DFT results

| Crystal | Case | Functional | Remark | Result |
|---|---|---|---|---|
| a free-standing (111) film of 5 cation layers cut from polar orthorhombic (Pca21) Hf0.5Zr0.5O2 | polar axis c, Hf and Zr in alternate planes, at +1.5% biaxial strain, bare | r2SCAN on r2SCAN+rVV10 geometries | not checked against measurements; includes the effect of the field from its faces' net charge | surface excess energy per unit area, averaged over both sides and referenced to the equally strained crystal 1.447 J m-2; total energy minus that of the strain-free bulk P21/c structure 488.1 meV per cation |
| freestanding ZrO2 thin film with (111) surfaces and 2 cation layers derived from the cubic P-43m structure | no adsorbates | r2SCAN+rVV10 | not checked against measurements; the film left that phase as it relaxed, and what it became depends on the search | surface excess energy per unit area relative to the parent crystal, averaged over both sides 1.330 J m-2; energy with respect to the bulk monoclinic (P21/c) phase 1024.5 meV per cation; size of the vacuum-level shift from one face to the other 0.00 eV |
| free-standing (111) slab of polar orthorhombic (Pca21) HfO2 with 5 cation layers | polar axis c, with 1 × (O²⁻ added on the positive face and O²⁻ taken off on the negative face) per 45 Å² cell | one-shot HSE06 on r2SCAN+rVV10 orbitals and geometries | not checked against measurements; includes the effect of the field from its faces' net charge | surface excess energy per unit area relative to the parent crystal, averaged over both sides 1.523 J m-2; energy with respect to the bulk monoclinic (P21/c) phase 498.7 meV per cation; reaction energy ΔEr for placing charges on the bare slab's two surfaces (per pair, exothermic if negative) 0.930 eV |